Simulation summary

With HLE17, we obtain for a sheet of PbAt2 [R-3m] (3 layers) an electron affinity (EA) of 4.59 eV.
Calculations on a (11$\bar{2}$0)-oriented GaSiO$_3$ surface [P$\bar{3}$1m] (9.4 Å thick layer) with HSE06 yield an electron affinity (EA) of 3.43 eV.
With PBEsol+DMFT, we obtain for a (110) surface slab of RuPt$_3$ (approx. thickness: 10 Å, orientation: {100} (parent cubic basis)) a largest screened d-shell local moment in the paramagnetic phase of 0.469 μ_B, a max. instantaneous d moment of 1.710 μ_B and a quasiparticle mass enhancement 1/Z of 1.153.
Calculations on Cu incorporated on the Ir sublattice (Cu$_{\mathrm{Ir}}$) in Ir$_2$ZnAl [P4/mmm] (1 out of 16) with PET-OMat-S (machine-learned potential) yield a ΔE$_{sub}$ of 0.52 eV.
With r²SCAN-L, we obtain for D022 TaAl$_3$ [I4/mmm] a D(E) averaged from about 0.4 eV below to about 0.4 eV above E$_F$ of 0.172 states/eV per atom.
With vdW-DF3-opt2, we obtain for the (001) surface of Au3Sn2Ge2 [C2/m] (18.7 Å film) a WF of 4.80 eV.
With PBEsol, we obtain for Al incorporated on the Mn sublattice (Al$_{\mathrm{Mn}}$) in MnSe [I$\bar{4}$m2] (1 out of 16) a ΔE$_{sub}$ of -0.35 eV.
With WC, we obtain for the (100) surface of YPtAg2 [I4/mmm] (6.0 Å film) a WF of 3.79 eV.